First-principles data

Q: What does BEEF-vdW give for monoclinic Lu₄Pd₃PtSi₄ (space group C2) (remark: doubtful: it includes the strain energy of another functional's geometry)?
A: The E_mix (ref. LuPtSi and LuPdSi, both I41md) is -0.073 meV/atom.